Simulation summary

compound & system & functional & calculated band gap [eV] \\
\hline
SnAsSe3 & freestanding sheet, 2L, θ = 180°, Se aligned over a deeper Se atom & HSE06+D3(BJ) & 0.0 \\